- wurtzite AlN(0001) capacitor with shorted MoSi$_{2}$(110) electrodes, 8 cation planes thick, tetragonal MoSi2 strained to fit the film, abrupt single-domain model, at the interface that the polarization points away from: r²SCAN+rVV10 (remark: not checked against measurements; an electrode reconstructed) distance between the film's outermost cation plane and the first electrode plane 2.74 angstrom, buckling of the interfacial electrode plane 1.41 angstrom, Bader charge per unit area of the electrode half nearer the interface 5.36 e/nm², mean QTAIM charge of the outermost N atoms in the film -2.29 e, max. height of film N above the film's terminating cation layer 0.70 angstrom
- polar Pca2_1 HfO$_{2}$(111) slab between the (0001) faces of two ruthenium electrodes shorted together, 6 cation planes thick, hcp Ru strained to fit the film, abrupt single-domain model, polarization counted from cubic fluorite, at the interface that the polarization points away from: r²SCAN+rVV10 (remark: not checked against measurements) distance between the film's outermost cation plane and the first electrode plane 2.90 angstrom, buckling of the interfacial electrode plane 0.14 angstrom, Bader charge per unit area of the electrode half nearer the interface 1.31 e/nm², mean QTAIM charge of the outermost O atoms in the film -1.24 e, max. height of film O above the film's terminating cation layer 0.99 angstrom
- SrVO$_{3}$(001)/Pca2_1-ZrO$_{2}$(001)/SrVO$_{3}$(001) heterostructure in short circuit with SrO electrode termination at both interfaces, 8 cation planes thick, cubic perovskite SrVO3 strained to fit the film, abrupt single-domain model, polarization counted from cubic fluorite, at the interface that the polarization points toward: r²SCAN+rVV10 (remark: not checked against measurements; the electrode is strained by up to 6.3%) distance between the film's outermost cation plane and the first electrode plane 2.32 angstrom, buckling of the interfacial electrode plane 0.56 angstrom, Bader charge per unit area of the electrode half nearer the interface -1.43 e/nm², mean QTAIM charge of the outermost O atoms in the film -1.35 e, max. height of film O above the film's terminating cation layer 0.24 angstrom
- a shorted capacitor of polar (Pca21) Hf0.5Zr0.5O2 (001) between O-ended RuO2(100) electrodes, 8 cation planes thick, ordered alloy, rutile RuO2 strained to fit the film, abrupt single-domain model, polarization counted from cubic fluorite, at the interface that the polarization points toward: r²SCAN+rVV10 (remark: not checked against measurements; the film became distorted at an interface; the film reconstructed here) distance between the film's outermost cation plane and the first electrode plane 1.51 angstrom, buckling of the interfacial electrode plane 0.52 angstrom, Bader charge per unit area of the electrode half nearer the interface -2.18 e/nm², mean QTAIM charge of the outermost O atoms in the film -1.14 e, max. height of film O above the film's terminating cation layer 1.28 angstrom